Computed values

Q: What does LDA give for the (110) surface of galena (PbS) [Fm-3m] (8.5 Å film)?
A: The γ_surf is 0.44 J/m^2.

Q: What does optB86b-vdW give for the (010) surface of PdNiGe2 [Pmn21] (16.7 Å film) (remark: doubtful: it includes the strain energy of another functional's geometry)?
A: The γ_surf is 1.70 J/m^2.

Q: What does PBE give for the (010) surface of MoPt2-type VPt2 [Immm] (3.8 Å film) (remark: doubtful: it includes the strain energy of another functional's geometry)?
A: The γ_surf is 2.72 J/m^2.

Q: What does PET-OMat-S (machine-learned potential) give for the orthorhombic C1 Hf1 N2 Nb2(010) surface [Imm2] (t_film = 6.6 Å)?
A: The γ_surf is 1.21 J/m^2.

Task: estimate the rSCAN result for the gallium-I(001) surface (t_film = 13.4 Å) (remark: doubtful: it includes the strain energy of another functional's geometry).
Answer: γ_surf 0.73 J/m^2
Experiment gives Ga (Cmce) a mean surface energy of 0.767 J/m² (283 to 293 K).

Task: estimate the revPBE+D3 result for the (100) surface of GaIn2PAs2 [I-4m2] (6.3 Å film) (remark: doubtful: it includes the strain energy of another functional's geometry).
Answer: γ_surf 0.77 J/m^2

Task: estimate the PBE result for the orthorhombic Al1 B2 N3(100) surface [Imm2] (t_film = 6.8 Å).
Answer: γ_surf 1.69 J/m^2

Q: What does PET-OMAD-S (machine-learned potential) give for the (110) face of tetragonal Sc2ZnPb intermetallic [P4/mmm] (t_film = 9.8 Å)?
A: The γ_surf is 0.95 J/m^2.

Q: What does PBEsol give for the (11-20) face of rhombohedral sodium chromium selenide (NaCrSe2) [R-3m] (t_film = 5.6 Å)?
A: The γ_surf is 0.77 J/m^2.

Q: What does PBE give for the (11-20) surface of InGaPSb [P3m1] (8.5 Å film)?
A: The γ_surf is 0.16 J/m^2.

Task: estimate the PBEsol result for the trigonal ordered Cd0.5Hg0.5S(11-20) surface [P3m1] (t_film = 4.2 Å).
Answer: γ_surf 0.26 J/m^2

Task: estimate the MACE-MPA-0 (machine-learned potential) result for the monoclinic ordered Cs0.5Na1.5O(100) surface [C2/m] (t_film = 13.4 Å).
Answer: γ_surf 0.19 J/m^2

Q: What does PBE give for the trigonal C2 Si1 W1(11-20) surface [P3m1] (t_film = 6.2 Å) (remark: doubtful: it includes the strain energy of another functional's geometry)?
A: The γ_surf is 2.04 J/m^2.

Task: estimate the PBEsol result for the fluorite-type Al2Cu(110) surface (t_film = 6.1 Å) (remark: doubtful: it includes the strain energy of another functional's geometry).
Answer: γ_surf 1.43 J/m^2

Q: What does rev-vdW-DF2 give for the (11-20) face of rhombohedral RuIr intermetallic [R-3m] (t_film = 4.0 Å) (remark: doubtful: it includes the strain energy of another functional's geometry)?
A: The γ_surf is 3.31 J/m^2.

Q: What does PBE give for the (100) surface of FeB-type HfSi [Pnma] (13.6 Å film) (remark: doubtful: it includes the strain energy of another functional's geometry)?
A: The γ_surf is 2.53 J/m^2.